{"formula": "HMe-amd adsorbed on Al/Ru-terminated RuAl(110)", "case": "HMe-amd: N,N'-dimethylacetamidine", "xc": "rev-vdW-DF2", "remark": "this method missed its lab check on binding energies", "harmonic free energy of adsorption at 10 Pa (200 °C) [eV]": -0.49, "harmonic free energy of adsorption at 10 Pa (300 °C) [eV]": -0.17, "harmonic free energy of adsorption at 10 Pa (400 °C) [eV]": 0.14}
{"formula": "Al(C2H5)2(EtCp) adsorbed on Al-terminated NiAl(100)", "xc": "optB88-vdW//rev-vdW-DF2", "remark": "the same calculation in rev-vdW-DF2 missed its lab check on binding energies; an adsorbate's ring lies on the surface, and has nearly left its metal; some starts fell apart, so it may be short-lived", "harmonic free energy of adsorption at 10 Pa (200 °C) [eV]": -1.45, "harmonic free energy of adsorption at 10 Pa (300 °C) [eV]": -1.11, "harmonic free energy of adsorption at 10 Pa (400 °C) [eV]": -0.77}